{"compound": "amorphous In62Ga38 oxide", "method": "r2SCAN+rVV10", "remark": "a learned potential made the glass", "constant-volume specific heat (harmonic approximation, 100 K) [J/g·K]": 0.176, "constant-volume specific heat (harmonic approximation, 150 K) [J/g·K]": 0.257, "constant-volume specific heat (harmonic approximation, 200 K) [J/g·K]": 0.319, "constant-volume specific heat (harmonic approximation, 250 K) [J/g·K]": 0.364, "constant-volume specific heat (harmonic approximation, 300 K) [J/g·K]": 0.397, "constant-volume specific heat (harmonic approximation, 400 K) [J/g·K]": 0.439}
{"compound": "indium zinc gallium oxide glass (Zn/(In+Zn+Ga) = 0.36, Ga/(In+Zn+Ga) = 0.26)", "method": "r2SCAN+rVV10", "remark": "a learned potential made the glass", "constant-volume specific heat (harmonic approximation, 500 K) [J/g·K]": 0.493, "constant-volume specific heat (harmonic approximation, 600 K) [J/g·K]": 0.508}
{"compound": "amorphous Al62La29Si9 oxide", "method": "r2SCAN+rVV10", "remark": "a learned potential made the glass", "constant-volume specific heat (harmonic approximation, 500 K) [J/g·K]": 0.642, "constant-volume specific heat (harmonic approximation, 600 K) [J/g·K]": 0.672}
{"compound": "Hf0.58La0.34Sr0.08O1.75 glass", "method": "r2SCAN+rVV10", "remark": "a learned potential made the glass", "constant-volume specific heat (harmonic approximation, 500 K) [J/g·K]": 0.337, "constant-volume specific heat (harmonic approximation, 600 K) [J/g·K]": 0.346}
{"compound": "Hf0.6La0.3Si0.1O1.85 glass", "method": "r2SCAN+rVV10", "remark": "a learned potential made the glass", "constant-volume specific heat (harmonic approximation, 500 K) [J/g·K]": 0.351, "constant-volume specific heat (harmonic approximation, 600 K) [J/g·K]": 0.362}
{"compound": "Ge0.44Te0.23Si0.21Se0.12 glass", "method": "r2SCAN+rVV10", "remark": "a learned potential made the glass", "constant-volume specific heat (harmonic approximation, 100 K) [J/g·K]": 0.203, "constant-volume specific heat (harmonic approximation, 150 K) [J/g·K]": 0.250, "constant-volume specific heat (harmonic approximation, 200 K) [J/g·K]": 0.276, "constant-volume specific heat (harmonic approximation, 250 K) [J/g·K]": 0.291, "constant-volume specific heat (harmonic approximation, 300 K) [J/g·K]": 0.300, "constant-volume specific heat (harmonic approximation, 400 K) [J/g·K]": 0.311}
{"compound": "Se0.91As0.09 glass", "method": "r2SCAN+rVV10", "remark": "a learned potential made the glass", "constant-volume specific heat (harmonic approximation, 100 K) [J/g·K]": 0.230, "constant-volume specific heat (harmonic approximation, 150 K) [J/g·K]": 0.268, "constant-volume specific heat (harmonic approximation, 200 K) [J/g·K]": 0.287, "constant-volume specific heat (harmonic approximation, 250 K) [J/g·K]": 0.297, "constant-volume specific heat (harmonic approximation, 300 K) [J/g·K]": 0.303, "constant-volume specific heat (harmonic approximation, 400 K) [J/g·K]": 0.309}
{"compound": "silicon aluminum oxynitride glass (Si0.6Al0.4O1.518N0.188)", "method": "r2SCAN+rVV10", "remark": "a learned potential made the glass", "constant-volume specific heat (harmonic approximation, 500 K) [J/g·K]": 0.985, "constant-volume specific heat (harmonic approximation, 600 K) [J/g·K]": 1.05}